Calculated properties

With r2SCAN+rVV10, we obtain for NaEuCl4 (P-1) (remark: the magnetic order is undecided) a magnetic moment of 1.0 μ_B/atom.